DFT results

1. tetragonal silver tungsten sulfide in #111: r2SCAN + SOC magnitude of the valence-band spin splitting 0.00 meV, magnitude of the conduction-band spin splitting 43 meV, spin-splitting coefficient α_CB 0.43 eV Å
2. tetragonal RhCs₂Br₅ in #107: r2SCAN + SOC magnitude of the valence-band spin splitting 39 meV, linear-in-k valence-band spin-splitting parameter 0.21 eV Å, magnitude of the conduction-band spin splitting 0.00 meV, spin-splitting coefficient α_CB 0.08 eV Å
3. K2P3 in Fmmm: r2SCAN + SOC magnitude of the valence-band spin splitting 0.00 meV, linear-in-k valence-band spin-splitting parameter 0.00 eV Å, magnitude of the conduction-band spin splitting 0.00 meV, spin-splitting coefficient α_CB 0.00 eV Å
4. MgSb2H4F16 in P-1: r2SCAN + SOC magnitude of the valence-band spin splitting 0.00 meV, linear-in-k valence-band spin-splitting parameter 0.00 eV Å, magnitude of the conduction-band spin splitting 0.00 meV, spin-splitting coefficient α_CB 0.00 eV Å
5. LiSrCuO2 in P2/c: r2SCAN + SOC magnitude of the valence-band spin splitting 0.00 meV, linear-in-k valence-band spin-splitting parameter 0.00 eV Å, magnitude of the conduction-band spin splitting 0.00 meV, spin-splitting coefficient α_CB 0.00 eV Å
6. monoclinic Sr₆Te₃SeS₂ in #12: r2SCAN + SOC magnitude of the valence-band spin splitting 0.00 meV, linear-in-k valence-band spin-splitting parameter 0.00 eV Å, magnitude of the conduction-band spin splitting 0.00 meV, spin-splitting coefficient α_CB 0.00 eV Å
7. monoclinic C₉H₁₁ClN₆O₂ in #4: r2SCAN + SOC magnitude of the valence-band spin splitting 1 meV, magnitude of the conduction-band spin splitting 0.00 meV
8. tetragonal Cd₂SrBaF₈ in #82: r2SCAN + SOC magnitude of the valence-band spin splitting 0.00 meV, magnitude of the conduction-band spin splitting 0.00 meV
9. C22H16F6N4O8S2U in P-1: r2SCAN + SOC magnitude of the valence-band spin splitting 0.00 meV, linear-in-k valence-band spin-splitting parameter 0.00 eV Å, magnitude of the conduction-band spin splitting 0.00 meV, spin-splitting coefficient α_CB 0.00 eV Å
10. orthorhombic ScAgSrTe₂Se in #63: r2SCAN + SOC magnitude of the valence-band spin splitting 0.00 meV, linear-in-k valence-band spin-splitting parameter 0.00 eV Å, magnitude of the conduction-band spin splitting 0.00 meV, spin-splitting coefficient α_CB 0.00 eV Å
11. Zr3Ni4Bi4 in I-42m: r2SCAN + SOC magnitude of the valence-band spin splitting 41 meV, linear-in-k valence-band spin-splitting parameter 0.56 eV Å, magnitude of the conduction-band spin splitting 0.00 meV, spin-splitting coefficient α_CB 0.08 eV Å
12. AcP3N6 in Ibam: r2SCAN + SOC magnitude of the valence-band spin splitting 0.00 meV, linear-in-k valence-band spin-splitting parameter 0.00 eV Å, magnitude of the conduction-band spin splitting 0.00 meV, spin-splitting coefficient α_CB 0.00 eV Å